Calculated properties

| Crystal | Symmetry | Functional | Result |
|---|---|---|---|
| Pd₃Sc₂Te₃ | Imm2 | r2SCAN+rVV10 | lowest optical vibration 67 cm⁻¹; highest vibration at Γ, with the longitudinal shift 244 cm⁻¹ |
| Li₅Bi₆ | Immm | DFT (PBEsol) | logarithmic mean energy of the phonons that couple 6.5 meV; London penetration depth without defects 32 nm; coherence length without defects 446 nm; spread of the superconducting gap over the Fermi surface 37 %; product of λ and the phonons' mean square energy 90 meV² |
| RePCl | P21/c | DFT (r2SCAN) | energy of formation -0.46 eV/atom |
| D019 MoRh3 | P63/mmc | DFT (r2SCAN) | energy of formation -0.26 eV/atom |